Simulation summary

Task: estimate the optB88-vdW//rev-vdW-DF2 result for the reaction Ni(iPr-dad)2(g) → Ni(s) + 2 CH3CHCH2(g) + 2 CH3CN(g) + 2 C2H4(g) + 2 HCN(g) + 2 H2(g) (iPr-dad: 1,4-diisopropyl-1,4-diazabutadiene) (remark: this method missed its lab check, putting depositions too far uphill).
Answer: ΔE_rxn (electronic) 7.62 eV, Gibbs reaction energy at 200 °C, all gases at 1 bar each -0.58 eV, Gibbs reaction energy at 300 °C, all gases at 1 bar each -2.06 eV and Gibbs reaction energy at 400 °C, all gases at 1 bar each -3.54 eV

Q: What does RPBE//rev-vdW-DF2 give for the growth of solid TiSi2 from vapor-phase reactants (4 TiF4 + 6 SiH2I2 → TiSi2 + 3 TiI4↑ + 4 SiF4↑ + 6 H2↑) (remark: this method missed its lab check, putting depositions too far uphill)?
A: The ΔE_rxn (electronic) is -3.09 eV, the Gibbs reaction energy at 200 °C, all gases at 1 bar each is -3.73 eV, the Gibbs reaction energy at 300 °C, all gases at 1 bar each is -3.85 eV and the Gibbs reaction energy at 400 °C, all gases at 1 bar each is -3.98 eV.

Q: What does RPBE//rev-vdW-DF2 give for the reaction Ru(C6H6)(tmm)(g) + 10 HCHO(g) → Ru(s) + 5 C2H2(g) + 10 CO(g) + 11 H2(g) (tmm: trimethylenemethane) (remark: this method missed its lab check, putting depositions too far uphill)?
A: The ΔE_rxn (electronic) is 12.78 eV, the Gibbs reaction energy at 200 °C, all gases at 1 bar each is 0.56 eV, the Gibbs reaction energy at 300 °C, all gases at 1 bar each is -1.50 eV and the Gibbs reaction energy at 400 °C, all gases at 1 bar each is -3.59 eV.

Q: What does RPBE//rev-vdW-DF2 give for the conversion of gaseous RhH(PF3)4 + 1/2 O3 into solid rhodium and the gaseous by-products 4 PF3 + 1/2 O2 + 1/2 H2O (remark: this method missed its lab check, putting depositions too far uphill)?
A: The ΔE_rxn (electronic) is -0.37 eV, the Gibbs reaction energy at 200 °C, all gases at 1 bar each is -3.15 eV, the Gibbs reaction energy at 300 °C, all gases at 1 bar each is -3.69 eV and the Gibbs reaction energy at 400 °C, all gases at 1 bar each is -4.22 eV.